Computed values

| formula | system | method | remark | result |
|---|---|---|---|---|
| the 180° domain wall on (010) in polar orthorhombic (Pca21) Hf0.875Ce0.125O2 | with the tetragonal pattern kept and the polar layers in register, one random arrangement of 216 sites | r2SCAN on r2SCAN+rVV10 geometries | not checked against measurements | domain wall energy 286 mJ/m²; mean barrier for the wall to move one step, held flat (with oxygen staying in its cation tetrahedron) 40 mJ/m² |
| 180° wall between polar domains on the (10-10) plane of wurtzite AlN | IDB* boundary on {10-10}, +5% equibiaxial strain ⊥ c | r²SCAN | not checked against measurements | domain wall energy 189.1 mJ/m²; domain-wall migration barrier per unit area 304.6 mJ/m²; difference in polarization between the domains on either side of the wall 223.0 μC/cm2 |